DFT (r2SCAN) run on Hf₂N₂S (space group P-3m1), 300 K finished: lattice thermal conductivity (a) = 16 W/(m K), lattice thermal conductivity (b) = 16 W/(m K), lattice thermal conductivity (c) = 8.5 W/(m K)
DFT (r2SCAN) run on Ti₄N₅ (space group I4/m) finished: superconducting gap = 2.2 meV, gap spread = 120 %, London penetration depth = 79 nm, coherence length = 22 nm, Sommerfeld coefficient with phonon enhancement = 9.4 mJ/(K² mol of formula units), states of both spins at Fermi level = 0.22 per eV per atom
r2SCAN+U and HSE06 run on Rb₂Nb₆VCl₁₈ (space group R-3) finished: electronic permittivity = 4.44, ionic permittivity = 2.86, refractive index = 2.11, birefringence = 0.004, reflectance below the gap = 0.127, electronic polarisability = 80.1 Å³ per formula unit
DFT (r2SCAN) run on Sr₃Zn₂P₄ (space group C2/m), 300 K finished: lattice thermal conductivity within one 100 nm grain (a) = 2.1 W/(m K), lattice thermal conductivity within one 100 nm grain (b) = 3.0 W/(m K), lattice thermal conductivity within one 100 nm grain (c) = 1.9 W/(m K)
r2SCAN and r2SCAN+rVV10 run on BaAl₂Se₂S₂ (space group Cccm) finished: static dielectric constant = 7.8
DFT (r2SCAN) run on SrGeIrO₆ (space group P-31c) (remark: without LO-TO splitting) finished: highest zone-center phonon frequency = 732 cm⁻¹
r2SCAN with spin–orbit coupling run on SrZrV₂O₈ (space group P-3m1), negative charge carriers (e⁻) finished: highest power factor over relaxation time (300 K) = 10 ×10¹⁰ W/(m K² s), highest power factor over relaxation time (600 K) = 25 ×10¹⁰ W/(m K² s), highest power factor over relaxation time (900 K) = 34 ×10¹⁰ W/(m K² s)
DFT (r2SCAN) run on hcp cobalt metal (space group P6₃/mmc), Co 2p core electrons, reference: CoTe2, in space group 164 finished: binding energy from the Fermi level = 778.37 eV, binding energy shift = 0.31 eV, initial state part of the shift = 0.81 eV, screening part of the shift = -0.51 eV
DFT (r2SCAN) run on ErBi₂O₄Cl (space group P4/mmm), 600 K finished: lattice thermal conductivity within one 100 nm grain (a) = 3.8 W/(m K), lattice thermal conductivity within one 100 nm grain (b) = 3.8 W/(m K), lattice thermal conductivity within one 100 nm grain (c) = 0.59 W/(m K)
DFT (r2SCAN) run on ThCr2Si2-type BaZn₂P₂ finished: vibrational free energy (50 K) = 30 meV/atom, vibrational free energy (100 K) = 25 meV/atom, vibrational free energy (200 K) = 4 meV/atom, vibrational free energy (298 K) = -28 meV/atom, vibrational free energy (600 K) = -169 meV/atom, vibrational free energy (1000 K) = -416 meV/atom
r2SCAN with spin–orbit coupling run on ZnIn3AsTe4 (space group P1) (remark: The undoped crystal's own electrons and holes change the coefficient by 10 μV/K or more up to 10¹⁸ per cm³ at 900 K, and the second set's often at heavier doping and lower temperature too. Those values hang on the gap, and on giving electrons and holes the same relaxation time. r2SCAN usually makes a gap too narrow. HSE06 gives these bands a gap of 1.20 eV) finished: undoped conductivity over relaxation time (600 K) = 0.00038 ×10¹⁸ per Ω m s, undoped conductivity over relaxation time (900 K) = 0.014 ×10¹⁸ per Ω m s
r2SCAN with spin–orbit coupling run on Zn₂SiTe₄ (space group I-42m), negative charge carriers (e⁻) finished: Seebeck coefficient at 600 K (doping 1e+18 per cm³) = -528 μV/K, Seebeck coefficient at 600 K (doping 1e+19 per cm³) = -333 μV/K, Seebeck coefficient at 600 K (doping 1e+20 per cm³) = -162 μV/K, Seebeck coefficient at 600 K (doping 1e+21 per cm³) = -80 μV/K